Relaxed structures from a DFT study of interstitial H in amorphous In-Hf-Zn oxide (In:Hf:Zn = 3:1:2)

They can include metastable forms and reference structures, such as a clean host or a free molecule. Learned potentials proposed many of the starting structures, and made any amorphous part.

A periodic cell (HHf10In30O85Zn20, charge +1), relaxed in r2SCAN:
146
Lattice="12.2939 0 0 0 12.2939 0 0 0 12.2939" pbc="T T T"
In 11.767 1.593 0.07
O 10.014 3.051 0.118
Zn 2.32 8.3 0.186
O 4.048 9.305 0.23
In 6.97 11.156 0.184
In 5.187 2.153 0.414
O 5.002 4.337 0.428
O 2.051 4.525 0.644
O 8.197 5.242 0.613
O 3.111 1.378 0.689
O 11.449 6.676 0.711
In 3.535 11.473 0.69
O 7.257 9.185 0.923
Zn 11.703 10.793 1.011
O 5.502 12.244 1.147
In 8.328 3.261 1.45
In 5.503 7.917 1.461
O 11.123 0.319 1.722
Zn 2.146 2.744 1.654
O 3.846 6.488 1.848
Zn 9.207 0.108 1.885
O 0.127 2.654 1.852
O 1.335 7.868 1.857
In 1.896 5.779 2.364
O 5.506 2.599 2.495
O 9.46 7.728 2.537
Hf 11.483 7.657 2.5
O 2.798 10.762 2.478
O 8.026 1.532 2.585
In 4.936 4.696 2.595
O 11.606 9.685 2.601
O 6.583 6.341 2.666
Zn 8.534 6.032 2.92
Zn 8.262 9.246 2.855
O 8.156 11.138 2.884
Zn 6.021 0.707 2.968
Zn 11.425 4.08 2.988
O 9.464 4.214 3.045
O 2.861 3.993 3.07
In 2.783 8.656 3.197
O 12.257 5.798 3.341
Hf 12.053 1.214 3.381
O 4.847 8.625 3.36
O 2.022 1.294 3.565
H 6.475 3.053 3.691
O 0.393 11.806 4.199
Hf 2.525 11.771 4.198
O 10.294 0.934 4.29
O 2.314 6.872 4.276
In 8.793 2.382 4.428
O 7.034 3.483 4.402
O 4.919 11.943 4.356
O 12.171 2.97 4.46
O 11.778 7.987 4.61
O 7.114 8.995 4.617
O 1.684 9.733 4.636
Hf 11.784 10.04 4.642
Zn 5.436 10.06 4.61
Zn 8.836 11.746 4.643
O 4.961 5.17 4.672
In 6.238 6.983 4.668
In 2.591 2.938 4.803
O 8.389 6.661 5.084
O 9.846 10.191 5.186
Hf 0.592 6.482 5.427
Zn 3.573 6.194 5.612
O 7.84 0.766 5.684
O 4.354 2.156 5.691
O 2.031 4.908 5.98
O 3.992 9.474 6.039
In 5.766 3.693 6.066
In 8.616 8.692 6.057
O 9.476 3.239 6.241
O 2.45 11.673 6.221
In 5.65 0.454 6.329
In 11.589 2.844 6.43
In 9.154 5.315 6.423
O 11.456 5.412 6.42
O 5.144 7.015 6.524
O 1.562 2.323 6.551
Hf 2.102 9.645 6.695
O 0.006 10.208 6.701
O 1.44 7.657 6.853
O 6.346 10.945 7.125
O 7.075 4.932 7.171
O 10.882 1.147 7.487
O 9.943 8.1 7.515
In 8.698 1.428 7.587
O 6.423 2.119 7.584
In 5.189 8.89 7.595
In 2.456 0.798 7.688
O 4.226 4.25 7.693
Hf 2.132 3.969 7.804
Zn 11.658 11.748 7.769
O 7.331 8.662 7.858
Zn 11.544 8.938 8.064
O 4.429 0.485 8.221
O 0.026 3.503 8.298
In 5.5 5.876 8.404
O 9.48 5.558 8.482
In 11.556 5.522 8.637
O 2.102 9.681 8.746
O 8.76 11.925 8.778
O 0.922 0.219 8.939
Zn 7.881 4.375 8.934
Hf 7.227 10.629 8.948
O 2.837 2.523 9.037
Hf 4.937 2.534 8.972
O 4.173 7.422 9.048
O 1.62 5.397 9.073
O 8.689 2.702 9.243
In 8.691 7.536 9.157
In 2.045 7.525 9.291
O 12.155 7.512 9.289
Zn 11.969 1.853 9.364
O 11.535 10.483 9.376
O 5.281 9.829 9.492
O 7.156 6.236 9.738
O 5.834 4.106 9.827
Zn 4.67 11.769 9.915
O 8.444 9.541 10.234
Hf 1.149 10.908 10.315
O 6.546 11.763 10.534
O 10.701 0.955 10.603
In 9.952 11.178 10.574
O 4.667 1.653 10.737
O 11.545 5.049 10.673
Zn 4.835 8.433 10.742
O 2.981 11.706 10.913
Zn 2.615 1.52 11.026
In 8.761 1.77 11.047
O 0.891 2.49 11.031
In 1.188 4.657 11.113
O 9.583 7.189 11.078
O 2.33 6.699 11.281
In 11.572 7.999 11.298
O 1.04 9.132 11.29
In 6.572 5.175 11.542
O 5.449 6.979 11.864
O 0.42 11.809 11.972
O 7.178 2.658 12.092
In 10.093 5.292 12.062
Zn 8.748 8.649 12.088
O 10.496 9.698 12.121
O 8.777 12.171 12.195
Zn 3.736 5.768 12.256

A periodic cell (HHf10In30O85Zn20, charge +1), relaxed in HSE06:
146
Lattice="12.2939 0 0 0 12.2939 0 0 0 12.2939" pbc="T T T"
In 11.764 1.595 0.072
O 10.022 3.056 0.11
Zn 2.309 8.302 0.179
O 4.038 9.308 0.234
In 6.964 11.167 0.178
In 5.198 2.163 0.408
O 5.024 4.342 0.415
O 8.189 5.213 0.548
O 2.044 4.55 0.646
O 3.129 1.385 0.704
O 11.437 6.696 0.691
In 3.543 11.477 0.702
O 7.247 9.201 0.916
Zn 11.691 10.798 1.003
O 5.501 12.237 1.149
In 8.34 3.261 1.431
In 5.496 7.927 1.465
O 11.12 0.325 1.717
Zn 2.146 2.757 1.65
Zn 9.196 0.121 1.876
O 0.129 2.644 1.854
O 3.866 6.47 1.859
O 1.357 7.856 1.868
In 1.921 5.781 2.383
O 5.514 2.616 2.482
Hf 11.499 7.651 2.495
O 2.798 10.779 2.485
O 8.038 1.553 2.589
In 4.95 4.697 2.588
O 9.478 7.723 2.555
O 11.622 9.673 2.598
O 6.596 6.354 2.673
Zn 8.547 6.038 2.95
Zn 8.267 9.244 2.855
O 8.184 11.136 2.892
Zn 5.995 0.723 2.964
Zn 11.422 4.082 2.997
O 9.459 4.223 3.019
O 2.87 3.992 3.077
In 2.776 8.669 3.204
O 12.275 5.795 3.334
O 4.831 8.645 3.34
Hf 12.053 1.212 3.379
O 2.01 1.295 3.591
H 6.492 3.053 3.689
O 0.389 11.797 4.193
Hf 2.511 11.769 4.211
O 10.293 0.931 4.281
O 2.323 6.882 4.279
In 8.796 2.373 4.433
O 7.039 3.459 4.414
O 4.927 11.948 4.373
O 12.142 2.959 4.467
O 11.797 7.982 4.6
O 7.112 8.974 4.625
O 1.69 9.738 4.646
Hf 11.788 10.028 4.64
Zn 5.432 10.053 4.615
Zn 8.855 11.746 4.646
O 4.986 5.166 4.662
In 6.263 6.966 4.676
In 2.614 2.932 4.802
O 8.398 6.653 5.111
O 9.851 10.172 5.192
Hf 0.603 6.48 5.431
Zn 3.589 6.184 5.595
O 7.862 0.767 5.706
O 4.366 2.164 5.682
O 2.039 4.909 5.978
In 5.773 3.688 6.063
In 8.619 8.686 6.059
O 3.988 9.476 6.061
O 9.493 3.249 6.224
O 2.437 11.671 6.234
In 5.655 0.462 6.337
In 11.585 2.82 6.431
In 9.164 5.308 6.438
O 11.459 5.449 6.443
O 1.575 2.327 6.544
O 5.16 7.014 6.511
Hf 2.096 9.643 6.709
O 0.004 10.196 6.7
O 1.448 7.654 6.856
O 6.338 10.965 7.134
O 7.071 4.928 7.159
O 10.88 1.134 7.474
O 9.924 8.109 7.532
In 8.71 1.403 7.593
O 6.407 2.122 7.577
In 5.193 8.874 7.589
In 2.453 0.805 7.687
O 4.226 4.254 7.701
Hf 2.125 3.969 7.801
O 7.327 8.677 7.842
Zn 11.672 11.742 7.777
Zn 11.54 8.93 8.076
O 4.417 0.499 8.225
O 0.019 3.5 8.28
In 5.502 5.873 8.384
O 9.468 5.551 8.489
In 11.543 5.516 8.645
O 2.08 9.658 8.761
O 8.749 11.92 8.792
O 0.932 0.217 8.939
Zn 7.861 4.348 8.915
Hf 7.211 10.624 8.948
O 2.833 2.527 9.025
Hf 4.931 2.538 8.97
O 4.166 7.405 9.026
O 1.61 5.38 9.088
O 8.68 2.675 9.233
In 8.674 7.537 9.15
In 2.044 7.501 9.276
O 12.157 7.5 9.302
Zn 11.989 1.856 9.378
O 11.529 10.488 9.384
O 5.268 9.812 9.469
O 7.126 6.269 9.718
O 5.875 4.101 9.813
Zn 4.646 11.752 9.904
O 8.436 9.541 10.222
Hf 1.138 10.908 10.329
O 6.513 11.732 10.538
O 10.702 0.957 10.607
In 9.938 11.185 10.563
O 4.653 1.679 10.742
O 11.537 5.031 10.672
Zn 4.817 8.427 10.733
O 2.976 11.699 10.934
Zn 2.618 1.52 11.047
In 8.778 1.778 11.046
O 0.895 2.502 11.047
In 1.175 4.669 11.124
O 9.58 7.199 11.06
O 2.339 6.708 11.267
In 11.554 8.02 11.29
O 1.008 9.152 11.327
In 6.557 5.213 11.518
O 5.446 6.994 11.877
In 10.088 5.311 12.046
O 0.416 11.829 11.97
O 7.193 2.593 12.113
Zn 8.736 8.666 12.067
O 10.484 9.713 12.105
O 8.767 12.167 12.178
Zn 3.733 5.771 12.269

A periodic cell (Hf10In30O85Zn20), relaxed in r2SCAN:
145
Lattice="12.2939 0 0 0 12.2939 0 0 0 12.2939" pbc="T T T"
In 11.793 1.584 0.069
O 10.049 3.066 0.084
Zn 2.311 8.259 0.169
O 4.022 9.283 0.227
In 5.231 2.127 0.4
O 5 4.314 0.45
In 7.038 11.215 0.519
O 2.029 4.528 0.609
O 8.203 5.283 0.572
O 3.122 1.388 0.651
O 11.465 6.667 0.675
In 3.525 11.45 0.686
O 7.265 9.131 0.953
Zn 11.713 10.76 1.009
O 5.421 12.264 1.282
In 8.368 3.337 1.427
In 5.513 7.883 1.432
Zn 2.154 2.753 1.602
O 11.203 0.292 1.72
O 3.875 6.459 1.818
O 1.349 7.83 1.844
Zn 9.292 0.23 1.882
O 0.156 2.627 1.858
In 1.949 5.751 2.357
O 8.164 1.65 2.534
O 5.53 2.603 2.454
Hf 11.507 7.613 2.49
O 9.494 7.717 2.546
O 2.75 10.741 2.469
In 5.005 4.661 2.597
O 6.607 6.349 2.646
O 11.639 9.642 2.595
O 8.205 11.13 2.697
O 9.578 4.331 2.93
Zn 8.551 6.032 2.917
Zn 8.293 9.222 2.857
O 2.895 3.949 3.035
Zn 11.481 4.059 2.973
Zn 5.396 0.899 3.194
In 2.777 8.636 3.177
O 0.024 5.777 3.327
O 4.84 8.597 3.335
Hf 12.062 1.195 3.402
O 2.04 1.237 3.59
Hf 2.467 11.699 4.232
O 0.342 11.774 4.24
O 10.266 0.955 4.255
O 2.357 6.847 4.262
In 8.712 2.399 4.416
O 4.738 11.853 4.428
O 12.217 2.943 4.465
Zn 8.802 11.765 4.526
O 4.983 5.149 4.64
In 6.242 6.987 4.641
O 11.777 7.941 4.611
O 7.099 9.055 4.594
O 1.664 9.687 4.637
Zn 5.386 10.013 4.603
Hf 11.747 9.989 4.639
O 7.506 4.021 4.724
In 2.668 2.905 4.78
O 8.361 6.778 5.134
O 9.796 10.197 5.097
O 4.574 2.092 5.391
Hf 0.621 6.429 5.401
O 7.797 0.746 5.63
Zn 3.602 6.155 5.603
O 2.089 4.859 5.946
In 5.863 3.659 5.958
O 3.974 9.45 6.041
In 8.565 8.741 6.089
In 8.842 5.104 6.216
O 9.528 3.112 6.315
O 2.387 11.623 6.261
In 5.686 0.404 6.376
In 11.61 2.833 6.425
O 11.593 5.291 6.38
O 1.682 2.27 6.534
O 5.153 6.987 6.506
Hf 2.082 9.593 6.699
O 12.282 10.161 6.694
O 1.465 7.602 6.851
O 6.391 10.909 7.17
O 6.98 4.876 7.302
O 10.899 1.095 7.497
In 8.708 1.417 7.588
O 6.442 2.089 7.593
O 4.234 4.118 7.572
O 9.905 8.284 7.561
In 5.182 8.86 7.587
In 2.468 0.739 7.734
Hf 2.166 3.925 7.779
Zn 11.69 11.711 7.761
O 7.278 8.613 7.913
Zn 11.564 8.937 8.104
O 4.447 0.466 8.216
O 9.487 5.608 8.233
O 0.073 3.438 8.29
In 5.457 5.821 8.432
In 11.54 5.484 8.537
O 2.067 9.639 8.749
Zn 8.038 4.437 8.944
O 8.632 12.005 8.902
O 0.923 0.192 8.957
Hf 4.963 2.543 8.97
O 1.645 5.362 9.039
O 4.176 7.398 9.031
O 2.862 2.489 9.071
In 8.702 7.498 9.109
Hf 7.181 10.587 9.071
O 8.683 2.724 9.25
In 2.042 7.478 9.255
O 12.152 7.473 9.269
Zn 11.972 1.824 9.359
O 11.528 10.489 9.403
O 5.201 9.838 9.459
O 7.239 6.099 9.752
O 5.491 4.21 9.914
Zn 4.718 11.807 10.001
O 8.486 9.504 10.203
Hf 1.148 10.886 10.33
O 10.719 0.947 10.606
O 11.512 5.021 10.585
In 9.929 11.187 10.592
O 4.765 1.572 10.716
Zn 4.81 8.456 10.743
O 6.512 11.533 10.776
O 2.975 11.704 10.909
Zn 2.633 1.521 11.003
In 8.786 1.783 11.047
O 0.897 2.487 11.028
O 9.587 7.18 11.042
In 1.161 4.657 11.072
O 2.331 6.678 11.249
In 11.55 8.005 11.271
O 1.018 9.118 11.31
In 6.557 5.125 11.538
O 5.452 6.971 11.818
O 7.191 2.74 12.037
In 10.109 5.293 12.036
O 0.433 11.79 11.977
Zn 8.716 8.638 12.054
O 10.474 9.696 12.124
Zn 3.743 5.735 12.225
O 8.795 12.225 12.21

A periodic cell (Hf10In30O85Zn20), relaxed in HSE06:
145
Lattice="12.2939 0 0 0 12.2939 0 0 0 12.2939" pbc="T T T"
In 11.789 1.584 0.073
O 10.06 3.079 0.074
Zn 2.301 8.263 0.165
O 4.018 9.282 0.231
In 5.233 2.138 0.391
O 5.019 4.317 0.447
In 7.02 11.205 0.443
O 8.205 5.27 0.511
O 2.025 4.547 0.609
O 3.129 1.385 0.665
O 11.454 6.697 0.661
In 3.521 11.449 0.691
O 7.255 9.152 0.935
Zn 11.693 10.771 1.002
O 5.428 12.238 1.246
In 8.397 3.358 1.419
In 5.508 7.885 1.44
Zn 2.151 2.759 1.605
O 11.178 0.303 1.714
O 3.895 6.438 1.831
Zn 9.257 0.234 1.879
O 0.153 2.617 1.863
O 1.372 7.824 1.857
O 5.484 2.579 2.449
In 1.97 5.755 2.371
O 8.179 1.693 2.541
Hf 11.522 7.615 2.489
O 2.756 10.757 2.474
In 5.007 4.644 2.592
O 6.616 6.361 2.648
O 9.511 7.741 2.561
O 11.658 9.638 2.592
O 8.199 11.144 2.729
O 9.584 4.38 2.889
Zn 8.289 9.24 2.851
O 2.892 3.951 3.046
Zn 11.478 4.069 2.983
Zn 8.566 6.066 2.952
Zn 5.424 0.841 3.133
In 2.776 8.65 3.187
O 0.046 5.78 3.322
O 4.83 8.612 3.323
Hf 12.049 1.192 3.402
O 2.022 1.247 3.617
Hf 2.463 11.707 4.239
O 0.343 11.768 4.228
O 10.255 0.928 4.253
O 2.375 6.857 4.264
In 8.708 2.362 4.441
O 4.747 11.859 4.431
O 12.156 2.928 4.473
Zn 8.816 11.745 4.549
O 5.01 5.137 4.628
In 6.253 6.98 4.637
O 11.8 7.939 4.604
O 7.1 9.028 4.607
O 1.677 9.695 4.646
Zn 5.386 10.005 4.623
Hf 11.759 9.982 4.638
O 7.516 3.981 4.748
In 2.69 2.899 4.783
O 8.364 6.747 5.139
O 9.809 10.167 5.109
O 4.557 2.104 5.441
Hf 0.646 6.432 5.404
Zn 3.624 6.143 5.59
O 7.81 0.739 5.66
O 2.112 4.859 5.939
In 5.861 3.652 5.961
In 8.586 8.707 6.076
O 3.977 9.449 6.069
In 8.81 5.076 6.228
O 9.535 3.11 6.322
O 2.385 11.627 6.267
In 5.681 0.416 6.383
In 11.607 2.838 6.44
O 11.644 5.302 6.412
O 1.677 2.283 6.526
O 5.174 6.983 6.493
Hf 2.084 9.598 6.713
O 12.285 10.158 6.694
O 1.482 7.606 6.853
O 6.368 10.926 7.165
O 6.963 4.867 7.3
O 10.905 1.099 7.498
In 8.72 1.408 7.6
O 6.426 2.089 7.592
O 4.226 4.135 7.593
O 9.902 8.265 7.566
In 5.19 8.836 7.587
In 2.46 0.756 7.722
Hf 2.153 3.931 7.777
Zn 11.696 11.713 7.767
O 7.289 8.627 7.885
Zn 11.559 8.934 8.108
O 4.428 0.477 8.217
O 9.479 5.591 8.226
O 0.068 3.439 8.295
In 5.451 5.809 8.43
In 11.528 5.487 8.546
O 2.053 9.62 8.763
Zn 8.018 4.427 8.942
O 8.655 11.977 8.871
O 0.937 0.19 8.956
Hf 4.951 2.545 8.966
O 4.176 7.381 9.014
Hf 7.178 10.586 9.037
O 2.852 2.497 9.056
O 1.645 5.353 9.058
In 8.69 7.496 9.098
In 2.044 7.461 9.246
O 8.649 2.702 9.258
O 12.158 7.469 9.277
Zn 11.983 1.82 9.371
O 5.213 9.814 9.447
O 11.523 10.495 9.406
O 7.226 6.116 9.736
O 5.535 4.199 9.906
Zn 4.694 11.794 9.978
O 8.472 9.509 10.193
Hf 1.137 10.888 10.34
O 10.709 0.951 10.616
O 11.515 5.025 10.589
In 9.914 11.195 10.574
O 4.736 1.592 10.721
Zn 4.801 8.448 10.743
O 6.502 11.552 10.724
O 2.973 11.689 10.927
Zn 2.634 1.519 11.019
O 0.898 2.494 11.046
O 9.592 7.192 11.018
In 8.793 1.799 11.065
In 1.155 4.661 11.078
O 2.344 6.69 11.24
In 11.539 8.027 11.26
O 0.993 9.137 11.339
In 6.548 5.15 11.529
O 5.455 6.978 11.832
In 10.113 5.317 12.026
Zn 8.714 8.652 12.033
O 0.429 11.811 11.975
O 7.203 2.704 12.072
O 10.465 9.715 12.102
Zn 3.742 5.738 12.24
O 8.773 12.219 12.195

A periodic cell (HHf10In30O85Zn20, charge +1), relaxed in r2SCAN:
146
Lattice="12.2939 0 0 0 12.2939 0 0 0 12.2939" pbc="T T T"
In 11.8 1.604 0.066
O 10.069 3.09 0.071
Zn 2.322 8.273 0.176
O 4.04 9.284 0.228
In 5.237 2.143 0.404
In 7.039 11.206 0.442
O 5.029 4.32 0.47
O 2.075 4.525 0.63
O 8.233 5.292 0.594
O 3.132 1.388 0.672
O 11.474 6.691 0.685
In 3.514 11.445 0.671
O 7.27 9.147 0.945
Zn 11.728 10.783 1.005
O 5.435 12.251 1.232
In 8.416 3.337 1.418
In 5.52 7.895 1.448
Zn 2.162 2.75 1.63
O 11.205 0.314 1.717
O 3.863 6.477 1.833
O 1.351 7.85 1.849
Zn 9.291 0.192 1.865
O 0.149 2.66 1.86
In 1.922 5.766 2.357
O 8.207 1.645 2.515
O 5.466 2.56 2.505
Hf 11.506 7.645 2.488
O 9.49 7.731 2.538
O 2.775 10.753 2.472
In 4.949 4.693 2.605
O 11.632 9.671 2.594
O 6.598 6.334 2.666
O 8.198 11.139 2.733
Zn 8.555 6.054 2.92
Zn 8.293 9.237 2.851
Zn 11.457 4.078 2.99
Zn 5.423 0.763 3.092
O 2.875 3.974 3.065
O 9.519 4.288 3.056
In 2.783 8.647 3.185
O 12.291 5.795 3.33
O 4.844 8.6 3.349
Hf 12.078 1.207 3.391
O 2.035 1.255 3.577
H 6.517 3.019 3.662
Hf 2.472 11.713 4.228
O 0.362 11.786 4.227
O 10.312 0.92 4.292
O 7.061 3.502 4.346
O 2.336 6.86 4.27
In 8.819 2.392 4.396
O 4.763 11.854 4.435
O 12.199 2.961 4.47
O 11.776 7.968 4.607
O 7.107 9.016 4.6
O 1.667 9.703 4.636
Zn 5.394 10.001 4.633
Hf 11.749 10.017 4.639
Zn 8.803 11.764 4.551
O 4.974 5.157 4.669
In 6.244 6.975 4.663
In 2.629 2.909 4.796
O 8.383 6.69 5.09
O 9.798 10.195 5.12
Hf 0.607 6.464 5.406
O 4.46 2.106 5.551
Zn 3.584 6.173 5.614
O 7.826 0.759 5.654
In 5.809 3.67 6.037
O 2.038 4.886 5.968
In 8.576 8.729 6.074
O 3.974 9.445 6.051
O 9.478 3.235 6.225
O 2.4 11.637 6.255
In 5.673 0.422 6.369
In 11.587 2.82 6.423
In 9.184 5.321 6.377
O 11.471 5.393 6.391
O 5.154 6.998 6.521
O 1.628 2.29 6.551
Hf 2.08 9.612 6.701
O 12.274 10.183 6.695
O 1.445 7.624 6.852
O 7.095 4.914 7.165
O 6.375 10.921 7.156
O 10.863 1.127 7.479
O 9.93 8.135 7.496
In 8.684 1.418 7.576
O 6.431 2.116 7.591
O 4.24 4.191 7.615
In 5.185 8.872 7.601
In 2.476 0.762 7.717
Hf 2.161 3.944 7.787
Zn 11.675 11.743 7.757
O 7.31 8.635 7.89
Zn 11.532 8.939 8.077
O 4.449 0.467 8.234
O 0.049 3.479 8.271
O 9.536 5.583 8.429
In 5.505 5.841 8.402
In 11.605 5.52 8.604
O 2.087 9.66 8.748
O 0.915 0.216 8.937
Zn 7.978 4.412 8.905
O 8.668 11.99 8.87
Hf 4.954 2.536 8.985
O 1.637 5.384 9.044
O 4.192 7.398 9.043
Hf 7.197 10.605 9.041
O 2.862 2.509 9.059
In 8.707 7.522 9.138
O 8.673 2.715 9.229
In 2.062 7.507 9.276
O 12.17 7.514 9.281
Zn 11.991 1.858 9.367
O 11.525 10.492 9.38
O 5.235 9.829 9.476
O 7.222 6.136 9.722
O 5.623 4.178 9.879
Zn 4.71 11.788 9.983
O 8.492 9.516 10.199
Hf 1.146 10.902 10.31
O 10.726 0.971 10.599
O 11.569 5.044 10.635
In 9.944 11.201 10.581
O 4.744 1.597 10.733
Zn 4.832 8.438 10.749
O 6.528 11.594 10.722
O 2.976 11.713 10.901
Zn 2.638 1.52 11.022
In 8.79 1.795 11.037
O 0.915 2.498 11.025
In 1.208 4.665 11.1
O 9.599 7.202 11.058
O 2.35 6.683 11.262
In 11.57 8.029 11.282
O 1.044 9.137 11.304
In 6.588 5.136 11.541
O 5.473 6.963 11.841
In 10.126 5.32 12.026
O 0.436 11.808 11.963
O 7.205 2.742 12.056
Zn 8.739 8.657 12.068
O 10.489 9.717 12.121
Zn 3.767 5.751 12.241
O 8.803 12.223 12.193

A periodic cell (HHf10In30O85Zn20, charge +1), relaxed in HSE06:
146
Lattice="12.2939 0 0 0 12.2939 0 0 0 12.2939" pbc="T T T"
In 11.791 1.603 0.07
O 10.074 3.099 0.059
Zn 2.313 8.277 0.172
O 4.035 9.286 0.228
In 6.999 11.195 0.33
In 5.242 2.151 0.396
O 5.047 4.323 0.458
O 8.228 5.269 0.536
O 2.067 4.547 0.634
O 3.144 1.388 0.692
O 11.46 6.714 0.671
In 3.511 11.447 0.679
O 7.257 9.181 0.931
Zn 11.711 10.793 1.001
O 5.444 12.229 1.197
In 8.434 3.34 1.405
In 5.515 7.903 1.46
Zn 2.158 2.758 1.63
O 11.178 0.322 1.716
O 3.884 6.456 1.85
Zn 9.251 0.174 1.851
O 0.147 2.649 1.861
O 1.372 7.84 1.86
In 1.945 5.769 2.377
O 8.241 1.671 2.522
O 5.472 2.554 2.493
Hf 11.518 7.644 2.486
O 2.774 10.768 2.474
In 4.962 4.682 2.6
O 9.501 7.74 2.55
O 11.646 9.664 2.593
O 6.611 6.348 2.675
O 8.224 11.145 2.803
Zn 8.57 6.068 2.945
Zn 8.293 9.252 2.853
Zn 11.456 4.083 3.001
O 9.517 4.305 3.028
Zn 5.451 0.736 3.053
O 2.884 3.973 3.073
In 2.779 8.659 3.192
O 0.015 5.796 3.326
O 4.829 8.628 3.329
Hf 12.071 1.204 3.388
O 2.022 1.26 3.599
H 6.523 3 3.665
Hf 2.471 11.718 4.234
O 0.365 11.778 4.212
O 10.325 0.924 4.317
O 2.346 6.871 4.275
In 8.822 2.38 4.407
O 7.057 3.462 4.362
O 4.774 11.865 4.433
O 12.18 2.955 4.475
O 11.796 7.967 4.598
O 7.104 8.984 4.617
O 1.681 9.71 4.647
Zn 5.395 9.995 4.646
Hf 11.764 10.01 4.64
Zn 8.841 11.762 4.588
O 5 5.152 4.659
In 6.273 6.955 4.675
In 2.636 2.904 4.795
O 8.398 6.674 5.117
O 9.821 10.173 5.154
Hf 0.618 6.466 5.412
O 4.448 2.12 5.571
Zn 3.6 6.163 5.597
O 7.849 0.765 5.684
In 5.808 3.665 6.038
O 2.046 4.889 5.966
In 8.594 8.709 6.069
O 3.977 9.445 6.078
O 9.497 3.246 6.211
O 2.398 11.639 6.261
In 5.669 0.439 6.366
In 11.584 2.796 6.421
In 9.193 5.312 6.403
O 11.473 5.438 6.419
O 1.628 2.297 6.544
O 5.171 6.991 6.511
Hf 2.082 9.617 6.716
O 12.281 10.176 6.698
O 1.455 7.626 6.856
O 6.355 10.946 7.147
O 7.089 4.907 7.153
O 10.867 1.125 7.48
O 9.917 8.134 7.521
In 8.696 1.4 7.585
O 6.412 2.115 7.583
O 4.236 4.203 7.636
In 5.189 8.847 7.601
In 2.464 0.774 7.709
Hf 2.146 3.947 7.786
Zn 11.677 11.737 7.768
O 7.314 8.656 7.865
Zn 11.533 8.929 8.083
O 4.429 0.482 8.229
O 0.037 3.482 8.255
O 9.518 5.568 8.448
In 5.507 5.834 8.387
In 11.586 5.518 8.617
O 2.074 9.64 8.764
O 8.696 11.953 8.837
O 0.923 0.213 8.938
Zn 7.935 4.388 8.899
O 2.852 2.516 9.042
Hf 4.942 2.535 8.977
O 4.188 7.379 9.027
Hf 7.193 10.606 9
O 1.627 5.37 9.062
In 8.688 7.527 9.138
O 8.654 2.687 9.225
In 2.061 7.486 9.265
O 12.174 7.505 9.294
Zn 11.999 1.859 9.378
O 11.521 10.492 9.388
O 5.243 9.806 9.464
O 7.192 6.177 9.707
O 5.721 4.15 9.848
Zn 4.673 11.764 9.946
O 8.463 9.525 10.201
Hf 1.133 10.903 10.325
O 10.716 0.969 10.608
O 11.567 5.038 10.64
In 9.928 11.203 10.565
O 6.506 11.632 10.647
O 4.707 1.631 10.738
Zn 4.82 8.425 10.745
O 2.971 11.701 10.919
Zn 2.637 1.52 11.043
In 8.798 1.806 11.044
O 0.913 2.506 11.041
O 9.599 7.215 11.043
In 1.197 4.672 11.112
O 2.36 6.692 11.253
In 11.558 8.048 11.276
O 1.016 9.157 11.338
In 6.577 5.167 11.526
O 5.473 6.972 11.862
In 10.123 5.34 12.013
O 0.434 11.83 11.965
O 7.217 2.692 12.084
Zn 8.736 8.674 12.057
O 10.481 9.734 12.103
O 8.771 12.207 12.172
Zn 3.763 5.756 12.261
